compound; symmetry; functional; result
SrCuSn3; I4mm, No. 107; MACE-MPA-0 (machine-learned potential); "shear modulus (Hill average) 11.08 GPa; Young's modulus (Hill average) 30.88 GPa; elastic constant C11 57.78 GPa; elastic constant C12 44.14 GPa; elastic constant C13 41.83 GPa; elastic constant C33 66.63 GPa"
Bi2Cl2I3Br; P1; PET-OMat-S+D3(BJ) (machine-learned potential); "shear modulus (Hill average) 4.85 GPa; Young's modulus (Hill average) 12.47 GPa; Poisson's ratio (Hill average) 0.284"
CsRbSe; F-43m, No. 216; BEEF-vdW; "shear modulus (Hill average) 4.99 GPa; Young's modulus (Hill average) 13.15 GPa; elastic constant C11 21.62 GPa; elastic constant C12 7.30 GPa; elastic constant C44 3.90 GPa"
RhCu4Al3; P3m1, No. 156; MACE-MPA-0 (machine-learned potential); "shear modulus (Hill average) 45.45 GPa; Young's modulus (Hill average) 121.1 GPa; elastic constant C11 174.7 GPa; elastic constant C12 89.19 GPa; elastic constant C13 85.60 GPa; elastic constant C33 218.3 GPa"